Simulation summary

When an In atom (bonded to 5 O; 3.04 Å from the defect) at an O vacancy (charge 0; the missing O was bonded to 3 In; nearest metals In at 1.5 Å, In at 1.8 Å, In at 3.0 Å, In at 3.6 Å and In at 3.7 Å) in amorphous In₂O₃ is calculated with DFT-r2SCAN (remark: such values missed their lab check, which had only other elements; a learned potential made the glass), the ¹¹⁵In nuclear quadrupole coupling constant (C_Q) is -294 MHz and the asymmetry parameter of the nuclear quadrupole interaction is 0.18. When an In atom (bonded to 6 O at 2.05 to 2.48 Å) in amorphous In-Ga-Zn-O (In:Ga:Zn = 4:2:3) (defect-free, quenched sample 6) is calculated with HSE06 on r2SCAN geometries (remark: such values missed their lab check, which had only other elements; a learned potential made the glass), the ¹¹⁵In nuclear quadrupole coupling constant (C_Q) is -272 MHz. We ran DFT-r2SCAN on an In atom (bonded to 5 O; 2.91 Å from the defect) at interstitial H (charge -1; as H on metal; nearest metals Ga at 1.6 Å, In at 2.9 Å, Zn at 2.9 Å, In at 3.1 Å and Zn at 3.1 Å) in reduced-density amorphous InGaZnO₄ (ρ = 4.75 g cm⁻³) (remark: such values missed their lab check, which had only other elements; a learned potential made the glass; the structure isn't a minimum in HSE06; usually not the lowest form at this charge; includes a lasting rearrangement of the glass) and found that its ¹¹⁵In nuclear quadrupole coupling constant (C_Q) is 281 MHz and its asymmetry parameter of the nuclear quadrupole interaction is 0.73. We ran LAK on r2SCAN geometries on an In atom (bonded to 5 O; 3.59 Å from the defect) at an O vacancy holding one H (charge +1; as H on metal; the missing O was bonded to 1 In and 2 Zn; nearest metals In at 1.8 Å, Zn at 2.1 Å, Zn at 2.7 Å, In at 3.6 Å and In at 3.6 Å) in amorphous In-Zn oxide (In:Zn = 5:1) (remark: such values missed their lab check, which had only other elements; a learned potential made the glass) and found that its ¹¹⁵In nuclear quadrupole coupling constant (C_Q) is 159 MHz. When an In atom (bonded to 5 O; to 6 O without the defect; 2.66 Å from the defect) (the lower in coupling of 2 such) at an O vacancy (charge +2; the missing O was bonded to 4 In; nearest metals In at 2.4 Å, Ga at 2.4 Å, In at 2.6 Å, In at 2.7 Å and In at 2.7 Å) in amorphous In-Ga-Zn oxide (In:Ga:Zn = 3:1:1) is calculated with DFT-r2SCAN (remark: such values missed their lab check, which had only other elements; a learned potential made the glass; the structure isn't a minimum in HSE06), the ¹¹⁵In nuclear quadrupole coupling constant (C_Q) is 149 MHz and the asymmetry parameter of the nuclear quadrupole interaction is 0.82. When an In atom (with a share of the trapped electrons; neighbours O at 2.12, 2.32, 2.37, 2.42 and 2.51 Å; nearest metal In at 2.93 Å; 1.87 Å from the defect) at an O vacancy holding one H (charge -1; as H on metal; the missing O was bonded to 3 In; nearest metals In at 1.7 Å, In at 1.9 Å, In at 2.4 Å, Ga at 3.4 Å and In at 3.4 Å) in amorphous In-Ga oxide (In:Ga = 1:1) is calculated with LAK on r2SCAN geometries (remark: such values missed their lab check, which had only other elements; a learned potential made the glass; metals trap two of the electrons, and in HSE06 such forms are almost never as stable as charge +1), the ¹¹⁵In nuclear quadrupole coupling constant (C_Q) is -304 MHz and the asymmetry parameter of the nuclear quadrupole interaction is 0.29. We ran r2SCAN with semicore states on an In atom (bonded to 6 O at 2.02 to 2.49 Å) in amorphous In-Ga-Zn oxide (In:Ga:Zn = 10:1:1) (defect-free, quenched sample 1) (remark: such values missed their lab check, which had only other elements; a learned potential made the glass) and found that its ¹¹⁵In nuclear quadrupole coupling constant (C_Q) is -358 MHz. We ran DFT-r2SCAN on an In atom (bonded to 5 O at 2.03 to 2.19 Å) in amorphous In-Ga-Zn-O (In:Ga:Zn = 2:1:3) (defect-free, quenched sample 2) (remark: such values missed their lab check, which had only other elements; a learned potential made the glass) and found that its ¹¹⁵In nuclear quadrupole coupling constant (C_Q) is -327 MHz and its asymmetry parameter of the nuclear quadrupole interaction is 0.72. When an In atom (bonded to 5 O; to 6 O without the defect; 2.35 Å from the defect) at an O vacancy (charge +2; the missing O was bonded to 4 In; nearest metals In at 2.3 Å, In at 2.3 Å, In at 2.3 Å, In at 2.5 Å and In at 3.3 Å) in In-Zn-O in the amorphous phase (In:Zn at. ratio 1:1) is calculated with HSE06 on r2SCAN geometries (remark: such values missed their lab check, which had only other elements; a learned potential made the glass; the structure isn't a minimum in HSE06; includes a lasting rearrangement of the glass), the ¹¹⁵In nuclear quadrupole coupling constant (C_Q) is 293 MHz. We ran HSE06 on r2SCAN geometries on an In atom (bonded to 6 O; 2.96 Å from the defect) at interstitial H (charge -1; as a hydroxyl; nearest metals Zn at 2.6 Å, In at 2.6 Å, Zn at 3.0 Å, In at 3.0 Å and In at 3.2 Å) in amorphous In-Ga-Zn-O (In:Ga:Zn = 5:1:3) (remark: such values missed their lab check, which had only other elements; a learned potential made the glass; it may ionize in a larger cell; metals trap two of the electrons, and in HSE06 such forms are almost never as stable as charge +1; includes a lasting rearrangement of the glass) and found that its ¹¹⁵In nuclear quadrupole coupling constant (C_Q) is 280 MHz. We ran LAK on r2SCAN geometries on an In atom (bonded to 6 O; 2.98 Å from the defect) at interstitial H (charge -1; as a hydroxyl; nearest metals Zn at 2.4 Å, In at 2.4 Å, In at 2.8 Å, Zn at 3.0 Å and In at 3.0 Å) in In-Zn-O in the amorphous phase (In:Zn at. ratio 1:2) (remark: such values missed their lab check, which had only other elements; a learned potential made the glass; it may ionize in a larger cell; metals trap two of the electrons, and in HSE06 such forms are almost never as stable as charge +1) and found that its ¹¹⁵In nuclear quadrupole coupling constant (C_Q) is 271 MHz. We ran HSE06 on r2SCAN geometries on an In atom (bonded to 4 O and 1 H; to 5 O without the defect; 1.89 Å from the defect) at an O vacancy holding one H (charge +1; as H on metal; the missing O was bonded to 1 In, 1 Ga and 1 Zn; nearest metals Ga at 1.8 Å, In at 2.0 Å, Zn at 2.8 Å, In at 3.4 Å and Zn at 3.7 Å) in amorphous In-Ga-Zn-O (In:Ga:Zn = 5:1:6) (remark: such values missed their lab check, which had only other elements; a learned potential made the glass) and found that its ¹¹⁵In nuclear quadrupole coupling constant (C_Q) is -264 MHz. When an In atom (bonded to 5 O at 2.08 to 2.20 Å) in amorphous In-Ga-Zn-O (In:Ga:Zn = 1:3:2) (defect-free, quenched sample 7) is calculated with HSE06 on r2SCAN geometries (remark: such values missed their lab check, which had only other elements; a learned potential made the glass), the ¹¹⁵In nuclear quadrupole coupling constant (C_Q) is 221 MHz. We ran DFT-r2SCAN on an In atom (bonded to 6 O; to 5 O without the defect; 3.41 Å from the defect) at interstitial H (charge +1; as a hydroxyl; nearest metals Ga at 2.3 Å, Ga at 2.5 Å, Zn at 2.7 Å, Ga at 3.3 Å and In at 3.3 Å) in amorphous In-Ga-Zn-O (In:Ga:Zn = 2:1:2) (remark: such values missed their lab check, which had only other elements; a learned potential made the glass; includes a lasting rearrangement of the glass) and found that its ¹¹⁵In nuclear quadrupole coupling constant (C_Q) is -243 MHz and its asymmetry parameter of the nuclear quadrupole interaction is 0.79. When an In atom (bonded to 6 O at 2.10 to 2.29 Å) in In-Zn-O in the amorphous phase (In:Zn at. ratio 1:3) (defect-free, quenched sample 1) is calculated with LAK on r2SCAN geometries (remark: such values missed their lab check, which had only other elements; a learned potential made the glass), the ¹¹⁵In nuclear quadrupole coupling constant (C_Q) is -231 MHz. We ran HSE06 on r2SCAN geometries on an In atom (bonded to 5 O; to 6 O without the defect; 2.56 Å from the defect) at an O vacancy holding one H (charge +1; as H on metal; the missing O was bonded to 2 In, 1 Ga and 1 Zn; nearest metals Ga at 2.0 Å, Zn at 2.2 Å, In at 2.4 Å, In at 2.6 Å and In at 2.8 Å) in amorphous In-Ga-Zn oxide (In:Ga:Zn = 4:1:1) (remark: such values missed their lab check, which had only other elements; a learned potential made the glass) and found that its ¹¹⁵In nuclear quadrupole coupling constant (C_Q) is 196 MHz. We ran LAK on r2SCAN geometries on an In atom (bonded to 5 O at 2.08 to 2.24 Å) in In-Ga-O in the amorphous phase (In:Ga at. ratio 3:1) (defect-free, quenched sample 3) (remark: such values missed their lab check, which had only other elements; a learned potential made the glass) and found that its ¹¹⁵In nuclear quadrupole coupling constant (C_Q) is -193 MHz. We ran DFT-r2SCAN on an In atom (bonded to 5 O at 2.00 to 2.22 Å) in amorphous In-Ga-Zn-O (In:Ga:Zn = 2:2:1) (defect-free, quenched sample 1) (remark: such values missed their lab check, which had only other elements; a learned potential made the glass) and found that its ¹¹⁵In nuclear quadrupole coupling constant (C_Q) is 227 MHz and its asymmetry parameter of the nuclear quadrupole interaction is 0.81. When an In atom (bonded to 6 O; 3.69 Å from the defect) at an O vacancy holding one H (charge +1; as H on metal; the missing O was bonded to 2 In, 1 Ga and 1 Zn; nearest metals Zn at 1.8 Å, In at 2.0 Å, In at 2.1 Å, Ga at 2.8 Å and Ga at 3.5 Å) in amorphous In-Ga-Zn-O (In:Ga:Zn = 3:1:2) is calculated with HSE06 on r2SCAN geometries (remark: such values missed their lab check, which had only other elements; a learned potential made the glass), the ¹¹⁵In nuclear quadrupole coupling constant (C_Q) is 104 MHz. When an In atom (with a share of the trapped electrons; neighbours O at 2.12, 2.15, 2.18 and 2.29 Å; nearest metal Ga at 2.66 Å; 1.68 Å from the defect) at an O vacancy holding one H (charge -1; as H on metal; the missing O was bonded to 3 In and 1 Zn; nearest metals Ga at 1.6 Å, In at 1.7 Å, In at 2.4 Å, Zn at 3.0 Å and In at 3.6 Å) in amorphous In-Ga-Zn oxide (In:Ga:Zn = 2:1:1) is calculated with DFT-r2SCAN (remark: such values missed their lab check, which had only other elements; a learned potential made the glass; metals trap two of the electrons, and in HSE06 such forms are almost never as stable as charge +1), the ¹¹⁵In nuclear quadrupole coupling constant (C_Q) is -205 MHz and the asymmetry parameter of the nuclear quadrupole interaction is 0.52. We ran HSE06 on r2SCAN geometries on an In atom (bonded to 5 O; 2.92 Å from the defect) at interstitial H (charge +1; as a hydroxyl; nearest metals Zn at 2.5 Å, In at 2.6 Å, Ga at 2.7 Å, In at 2.8 Å and Zn at 2.9 Å) in amorphous In-Ga-Zn-O (In:Ga:Zn = 1:1:4) (remark: such values missed their lab check, which had only other elements; a learned potential made the glass) and found that its ¹¹⁵In nuclear quadrupole coupling constant (C_Q) is -214 MHz. We ran HSE06 on r2SCAN geometries on an In atom (bonded to 5 O; 2.84 Å from the defect) at an O vacancy holding one H (charge +1; as H on metal; the missing O was bonded to 3 In; nearest metals In at 2.0 Å, In at 2.1 Å, In at 2.8 Å, In at 3.3 Å and In at 3.7 Å) in In-Zn-O in the amorphous phase (In:Zn at. ratio 2:1) (remark: such values missed their lab check, which had only other elements; a learned potential made the glass) and found that its ¹¹⁵In nuclear quadrupole coupling constant (C_Q) is 323 MHz.